Computed values

We ran PBEsol, from the optical spectrum on CaGeSi [I41md] (wavelength: 300, thickness: 10) and found that its Drude plasma energy ħω_p is 4.11 eV.